{"formula": "KMn2AsTe", "sg": "I4mm", "case": "double counting: following, kelvin: 600", "xc": "r²SCAN+DMFT at 600 K", "magnetic ions' share of the states at the poorer edge of the gap by DMFT, taken as 0 if there is no gap or a wide band sets it [%]": 24}
{"formula": "CaCePaO5F", "sg": "Cm", "xc": "AFQMC on the volume (with the RPA's size correction)", "volume by AFQMC [Å³ per atom]": 13.16, "correction by AFQMC to the volume [%]": -1.1, "bulk modulus by AFQMC [GPa]": 167}
{"formula": "TiRuO4", "sg": "Cc", "xc": "r²SCAN+U", "bulk modulus [GPa]": 249}
{"formula": "Ba2Sr3(BO3)3Cl", "sg": "C2221", "xc": "r2SCAN", "computed band gap [eV]": 4.6}
{"formula": "TiMo4Fe3", "sg": "R-3m", "xc": "PBEsol", "largest atomic moment [μB]": 1.53, "magnetisation [T]": 0.43, "size of the spin polarisation at Fermi level [%]": 53, "lead of parallel spins over the best other order [meV per magnetic atom]": 13}
{"formula": "LaCuAl3", "sg": "I4mm", "xc": "r2SCAN", "formation energy [eV per atom]": -0.5}
{"formula": "CoRuBO5", "sg": "P4/nmm", "xc": "r²SCAN+U", "volume [Å³ per atom]": 12}
{"formula": "CoTi2Te5", "sg": "C2/m", "xc": "r²SCAN+rVV10", "density [g/cm³]": 6.40, "energy above competing phases [meV/atom]": 19, "cohesive energy [eV/atom]": 4.06, "states at Fermi level [per eV per atom]": 0.23}